DFT results

Task: estimate the PET-OMAD-S (machine-learned potential) result for BaCaMg (I4mm) (remark: without LO-TO splitting).
Answer: highest-frequency Γ mode without LO–TO splitting 173 cm^-1

Q: What does PBEsol give for NbAu (P4/mmm)?
A: The mean atomic volume is 17.0 A^3/atom.

Q: What does LDA give for Co3AlGa2 (P-3m1)?
A: The density of states within about 0.4 eV of the Fermi energy is 0.594 states/eV per atom.

Q: What does MACE-MPA-0 (machine-learned potential) give for Mo₆As₅P (P6̄2m)?
A: The minimum optical phonon frequency ω_min at the Γ point (imaginary modes negative) is 110.2 cm^-1.

Task: estimate the r2SCAN+D3(BJ)-ATM result for CsRbHfCl₆ (F4̄3m) (remark: doubtful).
Answer: effective mass of electrons 1.78 m_e

Task: estimate the EAM (force field) result for Ag₃PtCu₂Al₂ (Fmmm) (remark: doubtful: it relaxed to a cell whose proportions differ from the given one's by over 8%).
Answer: transverse wave speed c_T in a polycrystalline solid 2.190 km s⁻¹ and elastic Debye temperature θ_D 295.0 K

Q: What does MACE-MPA-0 (machine-learned potential) give for BaPd₃Ga₂ (P6/mmm)?
A: The mean atomic volume is 19.9 A^3/atom.

Q: What does PBEsol give for VTa (P4/nmm)?
A: The density of states within about 0.2 eV of the Fermi energy is 1.526 states/eV per atom, the mean magnitude of the group velocity on the Fermi surface is 4.002 10⁵ m/s, the Drude plasma energy ħω_p averaged over directions is 7.316 eV, the Drude ħω_p (ab-plane component) is 7.392 eV, the ω_p ∥ c is 7.163 eV and the ρ × λ (directional average) is 4.444 10⁻¹⁶ Ω m².